Relaxed structures from a DFT study of SiH3CH3 adsorbed on Co/Si-terminated CoSi(100) precovered with 1.9 (Cp) per nm²

They can include metastable forms and reference structures, such as a clean host or a free molecule. Learned potentials proposed many of the starting structures, and made any amorphous part.

A slab (C16Co64H21Si65), relaxed in rev-vdW-DF2 with the first 64 atoms held:
166
Lattice="12.4992 0 0 0 12.4992 0 0 0 27.5" pbc="T T F"
Co 0 2.219 6
Co 6.25 2.219 6
Co 3.125 5.344 6
Co 9.374 5.344 6
Co 0 8.469 6
Co 6.25 8.469 6
Co 3.125 11.594 6
Co 9.374 11.594 6
Si 0.983 0 6.055
Si 7.232 0 6.055
Si 4.107 3.125 6.055
Si 10.357 3.125 6.055
Si 0.983 6.25 6.055
Si 7.232 6.25 6.055
Si 4.107 9.374 6.055
Si 10.357 9.374 6.055
Si 4.687 0.58 6.874
Si 10.937 0.58 6.874
Co 2.468 1.562 6.929
Co 8.718 1.562 6.929
Si 1.562 3.704 6.874
Si 7.812 3.704 6.874
Co 5.593 4.687 6.929
Co 11.842 4.687 6.929
Si 4.687 6.829 6.874
Si 10.937 6.829 6.874
Co 2.468 7.812 6.929
Co 8.718 7.812 6.929
Si 1.562 9.954 6.874
Si 7.812 9.954 6.874
Co 5.593 10.937 6.929
Co 11.842 10.937 6.929
Co 4.687 2.468 8.21
Co 10.937 2.468 8.21
Co 1.562 5.593 8.21
Co 7.812 5.593 8.21
Co 4.687 8.718 8.21
Co 10.937 8.718 8.21
Co 1.562 11.842 8.21
Co 7.812 11.842 8.21
Si 0.58 1.562 8.264
Si 6.829 1.562 8.264
Si 3.704 4.687 8.264
Si 9.954 4.687 8.264
Si 0.58 7.812 8.264
Si 6.829 7.812 8.264
Si 3.704 10.937 8.264
Si 9.954 10.937 8.264
Co 5.344 0 9.138
Co 11.594 0 9.138
Si 3.125 0.983 9.084
Si 9.374 0.983 9.084
Co 2.219 3.125 9.138
Co 8.469 3.125 9.138
Si 0 4.107 9.084
Si 6.25 4.107 9.084
Co 5.344 6.25 9.138
Co 11.594 6.25 9.138
Si 3.125 7.232 9.084
Si 9.374 7.232 9.084
Co 2.219 9.374 9.138
Co 8.469 9.374 9.138
Si 0 10.357 9.084
Si 6.25 10.357 9.084
Co 0.011 2.223 10.421
Co 6.258 2.228 10.423
Co 3.138 5.339 10.415
Co 9.39 5.342 10.414
Co 0.015 8.475 10.419
Co 6.265 8.479 10.418
Co 3.145 11.596 10.417
Co 9.398 11.6 10.417
Si 0.983 0.001 10.492
Si 7.234 0.01 10.488
Si 4.106 3.119 10.505
Si 10.356 3.114 10.494
Si 0.98 6.249 10.488
Si 7.235 6.253 10.49
Si 4.114 9.38 10.482
Si 10.362 9.367 10.492
Co 2.473 1.519 11.323
Co 8.72 1.53 11.32
Si 1.57 3.694 11.284
Si 7.811 3.698 11.284
Co 11.849 4.676 11.338
Si 4.699 6.823 11.309
Si 10.95 6.797 11.343
Co 2.478 7.779 11.287
Co 8.73 7.775 11.31
Si 1.575 9.934 11.293
Si 7.83 9.951 11.277
Co 5.609 10.933 11.334
Co 11.857 10.925 11.343
Si 4.701 0.551 11.351
Si 10.954 0.55 11.351
Co 5.588 4.699 11.352
Co 4.7 2.44 12.602
Co 10.948 2.442 12.589
Co 1.627 5.618 12.6
Co 7.865 5.615 12.594
Co 4.725 8.72 12.582
Co 10.956 8.688 12.583
Co 1.627 11.839 12.593
Co 7.88 11.869 12.589
Si 9.976 4.675 12.833
Si 6.858 7.784 12.842
Si 3.735 10.919 12.826
Si 9.992 10.928 12.836
Si 0.589 1.513 12.867
Si 6.83 1.521 12.867
Si 3.749 4.655 12.884
Si 0.589 7.767 12.868
Co 2.2 3.091 13.348
Co 8.468 9.34 13.341
Co 8.436 3.105 13.353
Si 0.106 4.003 13.442
Si 3.202 7.199 13.43
Co 2.227 9.301 13.39
Si 6.384 10.261 13.437
Si 6.333 4.036 13.462
Co 11.652 6.097 13.547
Si 0.118 10.241 13.456
Si 3.161 0.956 13.593
Si 9.409 0.969 13.581
Co 5.376 6.163 13.557
Si 9.424 7.201 13.581
Co 5.407 12.325 13.559
Co 11.66 12.338 13.563
H 5.944 6.796 14.81
C 10.724 5.944 15.444
C 4.418 12.104 15.422
C 10.683 12.18 15.436
C 3.337 0.638 15.572
C 9.583 0.693 15.569
H 10.585 4.879 15.628
C 9.591 6.919 15.574
H 4.218 11.044 15.581
H 10.508 11.12 15.617
C 5.657 0.248 15.68
C 11.911 0.355 15.67
C 11.931 6.66 15.668
H 3.631 4.854 15.831
Si 4.751 5.863 15.79
H 0.401 6.206 15.869
H 6.584 12.221 15.904
H 0.35 12.352 15.899
H 2.374 0.337 15.998
H 8.622 0.385 15.995
H 8.631 6.581 15.979
C 5.377 1.606 16.112
C 11.605 1.716 16.079
C 4.027 1.821 16.104
C 10.25 1.9 16.077
C 11.579 8.011 16.068
C 10.217 8.148 16.074
H 12.354 2.468 16.332
H 3.53 2.764 16.329
H 9.725 2.83 16.302
H 12.304 8.787 16.315
H 9.661 9.06 16.299
H 6.139 2.336 16.38
H 4.132 7.101 16.385
H 6.736 4.527 16.572
C 6.075 5.285 17.018
H 6.703 6.136 17.323
H 5.614 4.861 17.922

A slab (C16Co64H21Si65), relaxed in rev-vdW-DF2 with the first 64 atoms held:
166
Lattice="12.4992 0 0 0 12.4992 0 0 0 27.5" pbc="T T F"
Co 0 2.219 6
Co 6.25 2.219 6
Co 3.125 5.344 6
Co 9.374 5.344 6
Co 0 8.469 6
Co 6.25 8.469 6
Co 3.125 11.594 6
Co 9.374 11.594 6
Si 0.983 0 6.055
Si 7.232 0 6.055
Si 4.107 3.125 6.055
Si 10.357 3.125 6.055
Si 0.983 6.25 6.055
Si 7.232 6.25 6.055
Si 4.107 9.374 6.055
Si 10.357 9.374 6.055
Si 4.687 0.58 6.874
Si 10.937 0.58 6.874
Co 2.468 1.562 6.929
Co 8.718 1.562 6.929
Si 1.562 3.704 6.874
Si 7.812 3.704 6.874
Co 5.593 4.687 6.929
Co 11.842 4.687 6.929
Si 4.687 6.829 6.874
Si 10.937 6.829 6.874
Co 2.468 7.812 6.929
Co 8.718 7.812 6.929
Si 1.562 9.954 6.874
Si 7.812 9.954 6.874
Co 5.593 10.937 6.929
Co 11.842 10.937 6.929
Co 4.687 2.468 8.21
Co 10.937 2.468 8.21
Co 1.562 5.593 8.21
Co 7.812 5.593 8.21
Co 4.687 8.718 8.21
Co 10.937 8.718 8.21
Co 1.562 11.842 8.21
Co 7.812 11.842 8.21
Si 0.58 1.562 8.264
Si 6.829 1.562 8.264
Si 3.704 4.687 8.264
Si 9.954 4.687 8.264
Si 0.58 7.812 8.264
Si 6.829 7.812 8.264
Si 3.704 10.937 8.264
Si 9.954 10.937 8.264
Co 5.344 0 9.138
Co 11.594 0 9.138
Si 3.125 0.983 9.084
Si 9.374 0.983 9.084
Co 2.219 3.125 9.138
Co 8.469 3.125 9.138
Si 0 4.107 9.084
Si 6.25 4.107 9.084
Co 5.344 6.25 9.138
Co 11.594 6.25 9.138
Si 3.125 7.232 9.084
Si 9.374 7.232 9.084
Co 2.219 9.374 9.138
Co 8.469 9.374 9.138
Si 0 10.357 9.084
Si 6.25 10.357 9.084
Co 0.012 2.214 10.418
Co 6.264 2.22 10.417
Co 9.389 5.35 10.423
Co 3.14 5.353 10.418
Co 0.02 8.467 10.421
Co 6.274 8.473 10.415
Co 3.133 11.606 10.422
Co 9.388 11.598 10.422
Si 4.107 3.13 10.496
Si 10.354 3.126 10.49
Si 7.236 6.239 10.494
Si 0.989 6.253 10.486
Si 4.109 9.38 10.482
Si 10.359 9.377 10.486
Si 0.982 12.496 10.502
Si 7.232 12.491 10.492
Si 4.692 0.579 11.277
Si 10.948 0.564 11.287
Co 8.722 1.55 11.338
Si 1.57 3.7 11.307
Si 7.827 3.673 11.348
Co 5.606 4.648 11.317
Co 11.851 4.66 11.293
Si 4.703 6.822 11.277
Si 10.949 6.806 11.3
Co 2.484 7.811 11.329
Co 8.723 7.801 11.345
Si 1.571 9.931 11.338
Si 7.832 9.926 11.346
Co 5.598 10.9 11.315
Co 11.854 10.891 11.323
Co 2.462 1.58 11.352
Co 4.737 2.491 12.607
Co 10.996 2.486 12.6
Co 1.604 5.591 12.59
Co 7.83 5.564 12.589
Co 4.755 8.742 12.583
Co 10.987 8.71 12.577
Co 1.578 11.82 12.602
Co 7.822 11.817 12.585
Si 6.849 1.553 12.836
Si 0.605 7.807 12.82
Si 6.864 7.8 12.838
Si 3.712 10.895 12.832
Si 0.615 1.527 12.874
Si 9.964 4.645 12.874
Si 3.736 4.654 12.854
Si 9.963 10.886 12.86
Co 5.331 6.223 13.349
Co 5.316 12.472 13.341
Si 3.209 0.896 13.448
Si 9.483 0.872 13.44
Si 0.06 4.08 13.439
Co 11.601 6.186 13.416
Si 3.245 7.158 13.43
Co 11.583 12.448 13.357
Si 9.485 7.129 13.462
Co 2.225 3.043 13.572
Co 8.528 2.97 13.551
Si 6.295 4.08 13.59
Co 8.525 9.232 13.563
Co 2.263 9.25 13.556
Si 0.045 10.301 13.616
Si 6.283 10.327 13.563
H 2.292 3.782 14.881
C 7.596 2.818 15.448
C 1.74 9.966 15.442
C 7.561 9.101 15.452
H 7.451 1.754 15.631
C 6.469 3.8 15.582
C 0.233 9.987 15.585
C 6.411 10.059 15.56
H 2.337 10.861 15.619
H 2.737 0.668 15.657
Si 2.281 2.141 15.691
C 8.807 3.527 15.67
H 7.44 8.037 15.65
C 2.182 8.633 15.667
C 8.749 9.847 15.675
H 9.774 3.064 15.872
H 9.723 9.415 15.893
H 12.381 1.521 15.965
H 5.508 3.47 15.992
C 1.013 7.836 16.035
H 3.198 8.377 15.972
C 12.396 8.619 16.017
H 5.448 9.713 15.952
C 8.466 4.88 16.071
C 7.105 5.026 16.078
H 12.284 10.825 16.137
C 8.371 11.195 16.057
C 7.006 11.306 16.052
H 11.385 8.263 16.21
H 9.195 5.653 16.313
H 6.556 5.942 16.301
H 1.039 6.768 16.256
H 9.078 11.99 16.296
H 6.429 12.209 16.262
C 0.612 2.084 16.57
H 3.322 2.69 16.628
H 0.216 3.102 16.712
H 0.702 1.6 17.555

A slab (C16Co64H21Si65), relaxed in rev-vdW-DF2 with the first 64 atoms held:
166
Lattice="12.4992 0 0 0 12.4992 0 0 0 27.5" pbc="T T F"
Co 0 2.219 6
Co 6.25 2.219 6
Co 3.125 5.344 6
Co 9.374 5.344 6
Co 0 8.469 6
Co 6.25 8.469 6
Co 3.125 11.594 6
Co 9.374 11.594 6
Si 0.983 0 6.055
Si 7.232 0 6.055
Si 4.107 3.125 6.055
Si 10.357 3.125 6.055
Si 0.983 6.25 6.055
Si 7.232 6.25 6.055
Si 4.107 9.374 6.055
Si 10.357 9.374 6.055
Si 4.687 0.58 6.874
Si 10.937 0.58 6.874
Co 2.468 1.562 6.929
Co 8.718 1.562 6.929
Si 1.562 3.704 6.874
Si 7.812 3.704 6.874
Co 5.593 4.687 6.929
Co 11.842 4.687 6.929
Si 4.687 6.829 6.874
Si 10.937 6.829 6.874
Co 2.468 7.812 6.929
Co 8.718 7.812 6.929
Si 1.562 9.954 6.874
Si 7.812 9.954 6.874
Co 5.593 10.937 6.929
Co 11.842 10.937 6.929
Co 4.687 2.468 8.21
Co 10.937 2.468 8.21
Co 1.562 5.593 8.21
Co 7.812 5.593 8.21
Co 4.687 8.718 8.21
Co 10.937 8.718 8.21
Co 1.562 11.842 8.21
Co 7.812 11.842 8.21
Si 0.58 1.562 8.264
Si 6.829 1.562 8.264
Si 3.704 4.687 8.264
Si 9.954 4.687 8.264
Si 0.58 7.812 8.264
Si 6.829 7.812 8.264
Si 3.704 10.937 8.264
Si 9.954 10.937 8.264
Co 5.344 0 9.138
Co 11.594 0 9.138
Si 3.125 0.983 9.084
Si 9.374 0.983 9.084
Co 2.219 3.125 9.138
Co 8.469 3.125 9.138
Si 0 4.107 9.084
Si 6.25 4.107 9.084
Co 5.344 6.25 9.138
Co 11.594 6.25 9.138
Si 3.125 7.232 9.084
Si 9.374 7.232 9.084
Co 2.219 9.374 9.138
Co 8.469 9.374 9.138
Si 0 10.357 9.084
Si 6.25 10.357 9.084
Co 0.008 2.227 10.42
Co 6.263 2.224 10.422
Co 3.142 5.342 10.414
Co 9.387 5.339 10.416
Co 0.015 8.477 10.418
Co 6.265 8.474 10.423
Co 3.149 11.599 10.415
Co 9.393 11.594 10.42
Si 0.985 0.006 10.483
Si 7.232 0.003 10.486
Si 4.107 3.115 10.492
Si 10.357 3.118 10.505
Si 0.985 6.253 10.489
Si 7.231 6.251 10.49
Si 4.112 9.364 10.493
Si 10.363 9.379 10.481
Si 4.707 0.551 11.348
Si 10.945 0.557 11.337
Co 2.472 1.527 11.317
Co 8.725 1.518 11.325
Si 1.561 3.698 11.284
Si 7.822 3.69 11.289
Co 5.598 4.676 11.338
Co 11.839 4.701 11.349
Si 4.702 6.798 11.346
Si 10.946 6.825 11.312
Co 2.481 7.775 11.312
Co 8.729 7.783 11.3
Si 7.825 9.929 11.301
Si 1.58 9.951 11.274
Co 5.598 10.925 11.345
Co 11.859 10.936 11.324
Co 4.697 2.442 12.587
Co 10.952 2.438 12.61
Co 1.613 5.613 12.59
Co 7.874 5.613 12.601
Co 4.706 8.688 12.589
Co 10.973 8.73 12.581
Co 7.858 11.834 12.574
Co 1.631 11.868 12.584
Si 0.588 1.519 12.832
Si 3.722 4.673 12.83
Si 0.602 7.784 12.839
Si 3.739 10.924 12.84
Si 9.975 10.933 12.81
Si 6.839 1.514 12.869
Si 9.994 4.652 12.85
Si 6.841 7.766 12.876
Co 2.204 9.345 13.344
Co 2.185 3.1 13.356
Co 8.459 3.077 13.363
Si 6.356 4 13.439
Co 8.477 9.309 13.419
Si 0.119 10.28 13.426
Si 0.083 4.04 13.462
Si 9.456 7.204 13.451
Si 6.359 10.251 13.462
Si 9.411 0.918 13.616
Si 3.159 0.954 13.569
Co 5.398 6.096 13.554
Co 11.618 6.161 13.565
Si 3.164 7.201 13.579
Co 5.402 12.355 13.564
Co 11.636 12.37 13.552
H 12.217 6.835 14.775
C 11.107 0.563 15.44
C 4.453 5.942 15.446
C 4.442 12.221 15.453
C 9.598 0.573 15.58
C 3.295 0.682 15.566
H 11.701 1.458 15.629
H 4.318 4.876 15.628
C 3.315 6.912 15.572
C 5.633 0.465 15.673
C 5.655 6.664 15.677
H 4.32 11.157 15.652
C 11.558 11.73 15.657
H 9.988 3.568 15.771
Si 11.22 5.761 15.84
H 6.606 0.03 15.892
H 8.842 4.93 15.863
H 6.625 6.213 15.886
H 2.333 0.336 15.96
H 2.353 6.57 15.971
C 10.393 10.921 16.014
H 0.074 11.481 15.967
C 9.272 11.696 15.995
H 9.143 1.394 16.149
C 5.259 1.813 16.059
C 3.894 1.926 16.059
C 5.297 8.014 16.073
C 3.934 8.145 16.072
C 9.807 4.551 16.235
H 10.429 9.853 16.233
H 8.263 11.332 16.186
H 5.968 2.605 16.3
H 3.319 2.829 16.273
H 6.017 8.794 16.321
H 3.372 9.055 16.292
H 12.427 5.208 16.554
H 10.857 7.009 16.606
H 9.743 4.426 17.327

A slab (C16Co64H21Si65), relaxed in rev-vdW-DF2 with the first 64 atoms held:
166
Lattice="12.4992 0 0 0 12.4992 0 0 0 27.5" pbc="T T F"
Co 0 2.219 6
Co 6.25 2.219 6
Co 3.125 5.344 6
Co 9.374 5.344 6
Co 0 8.469 6
Co 6.25 8.469 6
Co 3.125 11.594 6
Co 9.374 11.594 6
Si 0.983 0 6.055
Si 7.232 0 6.055
Si 4.107 3.125 6.055
Si 10.357 3.125 6.055
Si 0.983 6.25 6.055
Si 7.232 6.25 6.055
Si 4.107 9.374 6.055
Si 10.357 9.374 6.055
Si 4.687 0.58 6.874
Si 10.937 0.58 6.874
Co 2.468 1.562 6.929
Co 8.718 1.562 6.929
Si 1.562 3.704 6.874
Si 7.812 3.704 6.874
Co 5.593 4.687 6.929
Co 11.842 4.687 6.929
Si 4.687 6.829 6.874
Si 10.937 6.829 6.874
Co 2.468 7.812 6.929
Co 8.718 7.812 6.929
Si 1.562 9.954 6.874
Si 7.812 9.954 6.874
Co 5.593 10.937 6.929
Co 11.842 10.937 6.929
Co 4.687 2.468 8.21
Co 10.937 2.468 8.21
Co 1.562 5.593 8.21
Co 7.812 5.593 8.21
Co 4.687 8.718 8.21
Co 10.937 8.718 8.21
Co 1.562 11.842 8.21
Co 7.812 11.842 8.21
Si 0.58 1.562 8.264
Si 6.829 1.562 8.264
Si 3.704 4.687 8.264
Si 9.954 4.687 8.264
Si 0.58 7.812 8.264
Si 6.829 7.812 8.264
Si 3.704 10.937 8.264
Si 9.954 10.937 8.264
Co 5.344 0 9.138
Co 11.594 0 9.138
Si 3.125 0.983 9.084
Si 9.374 0.983 9.084
Co 2.219 3.125 9.138
Co 8.469 3.125 9.138
Si 0 4.107 9.084
Si 6.25 4.107 9.084
Co 5.344 6.25 9.138
Co 11.594 6.25 9.138
Si 3.125 7.232 9.084
Si 9.374 7.232 9.084
Co 2.219 9.374 9.138
Co 8.469 9.374 9.138
Si 0 10.357 9.084
Si 6.25 10.357 9.084
Co 0.011 2.221 10.421
Co 6.261 2.214 10.418
Co 3.138 5.34 10.421
Co 9.386 5.347 10.418
Co 0.016 8.477 10.421
Co 6.263 8.479 10.425
Co 3.144 11.596 10.418
Co 9.4 11.599 10.42
Si 0.984 0.001 10.49
Si 7.237 0.01 10.487
Si 4.106 3.113 10.492
Si 10.354 3.115 10.492
Si 0.981 6.255 10.486
Si 7.232 6.252 10.497
Si 4.112 9.376 10.493
Si 10.363 9.368 10.493
Si 4.702 0.555 11.343
Co 2.473 1.522 11.32
Co 8.723 1.536 11.32
Si 1.569 3.696 11.281
Si 7.807 3.705 11.282
Co 5.605 4.664 11.302
Co 11.843 4.674 11.332
Si 4.694 6.82 11.305
Si 10.953 6.8 11.345
Co 2.485 7.778 11.3
Co 8.728 7.776 11.321
Si 1.579 9.935 11.296
Si 7.831 9.953 11.28
Co 5.609 10.938 11.336
Co 11.86 10.927 11.345
Si 10.954 0.552 11.351
Co 4.701 2.449 12.588
Co 10.947 2.444 12.59
Co 1.613 5.617 12.59
Co 7.865 5.629 12.615
Co 4.735 8.734 12.607
Co 10.959 8.692 12.585
Co 1.626 11.845 12.596
Co 7.882 11.877 12.59
Si 9.976 4.679 12.824
Si 3.733 10.925 12.827
Si 9.994 10.935 12.831
Si 0.584 1.512 12.857
Si 6.833 1.53 12.856
Si 3.74 4.665 12.855
Si 0.594 7.766 12.869
Si 6.865 7.798 12.857
Co 2.202 3.094 13.345
Co 8.477 9.352 13.348
Co 8.435 3.114 13.351
Si 0.103 4 13.435
Si 6.329 4.056 13.444
Co 5.339 6.195 13.408
Co 2.227 9.303 13.388
Si 6.387 10.286 13.435
Co 11.656 6.094 13.547
Si 3.221 7.189 13.462
Si 0.12 10.243 13.459
Si 3.163 0.959 13.579
Si 9.406 0.977 13.587
Si 9.432 7.208 13.595
Co 5.399 12.349 13.559
Co 11.661 12.339 13.564
C 10.728 5.939 15.442
C 4.42 12.195 15.437
C 10.685 12.174 15.437
C 3.338 0.727 15.572
C 9.587 0.689 15.574
H 10.567 4.876 15.618
C 9.616 6.938 15.587
H 4.223 11.137 15.61
H 10.508 11.114 15.614
C 5.662 0.349 15.664
C 11.915 0.346 15.671
C 11.952 6.628 15.661
H 0.412 6.15 15.859
H 0.354 12.34 15.897
H 6.596 12.334 15.883
H 2.377 0.438 16.011
H 8.629 0.379 16.003
H 8.654 6.62 16.006
C 5.381 1.718 16.061
C 11.612 1.708 16.081
C 4.03 1.929 16.059
C 10.258 1.894 16.082
C 11.632 7.984 16.07
C 10.274 8.152 16.085
H 5.389 9.142 16.2
H 6.142 2.463 16.292
H 12.362 2.459 16.329
H 9.735 2.825 16.306
H 3.532 2.88 16.256
H 12.374 8.746 16.31
H 9.741 9.074 16.316
H 7.563 10.146 16.532
Si 6.468 9.376 17.208
H 7.025 8.048 17.611
H 5.419 11.304 18.372
C 5.816 10.328 18.687
H 5.006 9.774 19.183
H 6.611 10.503 19.425

A slab (C16Co64H21Si65), relaxed in rev-vdW-DF2 with the first 64 atoms held:
166
Lattice="12.4992 0 0 0 12.4992 0 0 0 27.5" pbc="T T F"
Co 0 2.219 6
Co 6.25 2.219 6
Co 3.125 5.344 6
Co 9.374 5.344 6
Co 0 8.469 6
Co 6.25 8.469 6
Co 3.125 11.594 6
Co 9.374 11.594 6
Si 0.983 0 6.055
Si 7.232 0 6.055
Si 4.107 3.125 6.055
Si 10.357 3.125 6.055
Si 0.983 6.25 6.055
Si 7.232 6.25 6.055
Si 4.107 9.374 6.055
Si 10.357 9.374 6.055
Si 4.687 0.58 6.874
Si 10.937 0.58 6.874
Co 2.468 1.562 6.929
Co 8.718 1.562 6.929
Si 1.562 3.704 6.874
Si 7.812 3.704 6.874
Co 5.593 4.687 6.929
Co 11.842 4.687 6.929
Si 4.687 6.829 6.874
Si 10.937 6.829 6.874
Co 2.468 7.812 6.929
Co 8.718 7.812 6.929
Si 1.562 9.954 6.874
Si 7.812 9.954 6.874
Co 5.593 10.937 6.929
Co 11.842 10.937 6.929
Co 4.687 2.468 8.21
Co 10.937 2.468 8.21
Co 1.562 5.593 8.21
Co 7.812 5.593 8.21
Co 4.687 8.718 8.21
Co 10.937 8.718 8.21
Co 1.562 11.842 8.21
Co 7.812 11.842 8.21
Si 0.58 1.562 8.264
Si 6.829 1.562 8.264
Si 3.704 4.687 8.264
Si 9.954 4.687 8.264
Si 0.58 7.812 8.264
Si 6.829 7.812 8.264
Si 3.704 10.937 8.264
Si 9.954 10.937 8.264
Co 5.344 0 9.138
Co 11.594 0 9.138
Si 3.125 0.983 9.084
Si 9.374 0.983 9.084
Co 2.219 3.125 9.138
Co 8.469 3.125 9.138
Si 0 4.107 9.084
Si 6.25 4.107 9.084
Co 5.344 6.25 9.138
Co 11.594 6.25 9.138
Si 3.125 7.232 9.084
Si 9.374 7.232 9.084
Co 2.219 9.374 9.138
Co 8.469 9.374 9.138
Si 0 10.357 9.084
Si 6.25 10.357 9.084
Co 0.011 2.222 10.421
Co 6.261 2.214 10.418
Co 3.138 5.34 10.421
Co 9.385 5.346 10.417
Co 0.016 8.477 10.42
Co 6.261 8.478 10.426
Co 3.146 11.597 10.419
Co 9.399 11.599 10.42
Si 0.985 0.002 10.49
Si 7.237 0.009 10.489
Si 4.106 3.112 10.492
Si 10.355 3.115 10.492
Si 0.981 6.255 10.485
Si 7.232 6.251 10.495
Si 4.113 9.377 10.496
Si 10.362 9.369 10.491
Si 4.703 0.554 11.345
Co 2.473 1.523 11.322
Co 8.724 1.535 11.322
Si 1.568 3.696 11.283
Si 7.806 3.704 11.282
Co 5.604 4.664 11.302
Co 11.842 4.676 11.333
Si 4.693 6.821 11.305
Si 10.951 6.802 11.341
Co 2.486 7.778 11.299
Co 8.728 7.776 11.318
Si 1.58 9.935 11.295
Si 7.83 9.953 11.281
Co 5.611 10.936 11.34
Co 11.86 10.927 11.343
Si 10.955 0.552 11.35
Co 4.701 2.45 12.588
Co 10.947 2.445 12.59
Co 1.611 5.618 12.59
Co 7.864 5.627 12.612
Co 4.736 8.735 12.614
Co 10.958 8.693 12.582
Co 1.626 11.846 12.594
Co 7.883 11.877 12.593
Si 9.977 4.678 12.825
Si 3.733 10.927 12.829
Si 9.995 10.934 12.83
Si 0.584 1.513 12.857
Si 6.833 1.531 12.857
Si 3.739 4.665 12.855
Si 0.595 7.769 12.863
Si 6.865 7.796 12.853
Co 2.2 3.095 13.349
Co 8.479 9.349 13.347
Co 8.435 3.115 13.351
Si 0.1 4.007 13.439
Si 6.328 4.055 13.444
Co 5.338 6.194 13.408
Co 2.228 9.303 13.387
Si 6.391 10.284 13.447
Co 11.65 6.108 13.543
Si 3.219 7.188 13.462
Si 0.121 10.242 13.455
Si 3.164 0.96 13.582
Si 9.409 0.979 13.589
Si 9.429 7.201 13.586
Co 5.401 12.35 13.559
Co 11.664 12.335 13.561
C 10.742 5.969 15.444
C 4.426 12.195 15.445
C 10.687 12.165 15.432
C 3.344 0.729 15.573
C 9.603 0.696 15.574
H 10.62 4.905 15.643
C 11.942 6.705 15.641
C 9.6 6.932 15.587
H 4.231 11.138 15.624
H 10.495 11.107 15.606
C 5.666 0.349 15.672
C 11.927 0.318 15.662
H 0.423 6.264 15.817
H 0.36 12.3 15.887
H 6.598 12.331 15.897
H 2.385 0.444 16.018
H 8.644 0.401 16.014
H 8.642 6.586 15.991
C 11.579 8.051 16.049
C 5.387 1.72 16.06
C 11.646 1.685 16.068
C 4.037 1.934 16.052
C 10.295 1.893 16.076
C 10.215 8.169 16.077
H 3.538 2.884 16.248
H 12.409 2.427 16.304
H 6.149 2.465 16.289
H 9.789 2.833 16.3
H 12.295 8.841 16.276
H 9.649 9.072 16.311
H 1.608 4.378 16.85
H 12.038 4.367 18.096
Si 1.017 4.534 18.219
H 1.07 7.023 18.307
C 1.447 6.21 18.944
H 2.535 6.328 19.045
H 1.549 3.426 19.069
H 0.999 6.326 19.94
